Calculated properties

ωB97X-D3(BJ) predicts that the gas-phase reaction Hf(CH3)2Cp2 + Si(NH2)4 → Hf(NHSi(NH2)3)(CH3)Cp2 + CH4 (second reactant: a molecular model of an amino group; surface modeled: silicon nitride) has a reaction entropy ΔS$_r$ (298 K, 1 bar) of -39.5 J/(mol K) and a change in zero-point energy on reaction of 0.9 kJ/mol. ωB97X-D3(BJ) gives the gas-phase abstraction MoF5 + CH3 → MoF4 + CH3F a reaction entropy ΔS$_r$ (298 K, 1 bar) of 7.9 J/(mol K) and a change in zero-point energy on reaction of 16.4 kJ/mol. ωB97X-D3(BJ) gives the gas-phase formation of Ir(HCOO)(CO)$_3$ and HCl from IrCl(CO)$_3$ and HCOOH by protonolysis a reaction entropy ΔS$_r$ (298 K, 1 bar) of -26.1 J/(mol K) and a change in zero-point energy on reaction of -10.9 kJ/mol. ωB97X-D3(BJ) predicts that the homogeneous gas reaction in which TaF$_5$ and SiH(CH$_3$)$_3$ swap ligands to yield TaHF$_4$ and SiF(CH$_3$)$_3$ has a reaction entropy ΔS$_r$ (298 K, 1 bar) of 11.1 J/(mol K) and a change in zero-point energy on reaction of -0.7 kJ/mol.